Task: estimate the HISS result for an O vacancy near the interface of GeO2 on Ge(001) (1.9 Å into the amorphous GeO2 from interface 1, total charge 0, reaction: Ge-Ge + HF → Ge-F + H-Ge) (remark: one path at one site in one model; not checked against measurements).
Answer: activation barrier in the forward direction 2.04 eV

Task: estimate the DFT-r2SCAN result for a Ga dangling bond back-bonded to three As atoms near the Al$_{2}$O$_{3}$/In$_{0.5}$Ga$_{0.5}$As(110) interface (1.2 Å into the In0.5Ga0.5As from interface 1, the upper (110) face of In0.5Ga0.5As against Al2O3, total charge 0, reaction: Ga• + NH3 → Ga-NH2 + H) (remark: one path at one site in one model; the released atom ends up bonded, not free; not checked against measurements).
Answer: activation barrier in the forward direction 1.04 eV

Q: What does HISS give for a Ge-centred dangling bond with Si₂Ge back-bonds near the SiO$_{2}$/Si$_{0.25}$Ge$_{0.75}$(001) interface with Si$_{0.25}$Ge$_{0.75}$ at its own relaxed lattice constant (0.9 Å into the Si0.25Ge0.75 from interface 1, total charge 0, reaction: Ge-H → bare Ge + H on a nearby anion) (remark: one path at one site in one model; the same calculation in HSE06 missed its lab check)?
A: The activation barrier in the forward direction is 2.39 eV, the backward barrier is 0.28 eV and the reaction energy (negative = exothermic) is 2.11 eV.

Task: estimate the HISS result for an O vacancy near the interface of SiO$_{2}$ on a Si$_{0.75}$Ge$_{0.25}$(001) layer strained to the Si lattice (2.0 Å into the amorphous SiO2 from interface 1, total charge 0, reaction: Si-Si + HCl → Si-Cl + H-Si) (remark: one path at one site in one model; may include a change elsewhere in the stack; not checked against measurements).
Answer: activation barrier in the forward direction 1.14 eV, backward barrier 2.76 eV and reaction energy (negative = exothermic) -1.62 eV

Q: What does r2SCAN+rVV10 give for a regular Si-O bond near the interface of SiO2 on Si(001) (0.7 Å into the amorphous SiO2 from interface 1, total charge 0, reaction: among the atoms of Si-O + HCl, a step that breaks Cl-H and forms Si-Cl and O-H) (remark: one path at one site in one model; a more direct path may be much lower; not checked against measurements)?
A: The activation barrier in the forward direction is 1.63 eV and the backward barrier is 0.18 eV.

Q: What does HISS give for near-interfacial nitrogen vacancy in the Al$_{2}$SiO$_{5}$/GaN(0001) system (4.1 Å into the GaN from interface 1, the Ga face, (0001), of GaN against Al2SiO5, total charge +1, reaction: the N vacancy + H2 → 2 H on its cations) (remark: one path at one site in one model; the H2 is bound to the site; the climb out of an intermediate well exceeds this barrier; more than one step, with one saddle converged; not checked against measurements)?
A: The activation barrier in the forward direction is 0.04 eV.

Q: What does HISS give for a near-interface V_O for SiO$_{2}$ on polar 4H-SiC faces, model 4 (3.3 Å into the amorphous SiO2 from interface 1, the Si face, (0001), of 4H-SiC against SiO2, total charge 0, reaction: Si-Si + a free H atom → Si• + H-Si, or a bridge of H) (remark: one path at one site in one model; may include a change elsewhere in the stack; the start is hardly a minimum; not checked against measurements)?
A: The activation barrier in the forward direction is 0.02 eV and the reaction energy (negative = exothermic) is -2.50 eV.

Q: What does RPBE give for a near-interface Ga-O bond in amorphous SiO$_{2}$/β-Ga$_{2}$O$_{3}$($\bar{2}$01) (0.0 Å into the β-Ga2O3 from interface 1, total charge 0, reaction: Ga-O + H2O → Ga-OH + H-O) (remark: one path at one site in one model; the bonds that change differ from those named; not checked against measurements)?
A: The activation barrier in the forward direction is 0.73 eV, the backward barrier is 0.92 eV and the reaction energy (negative = exothermic) is -0.18 eV.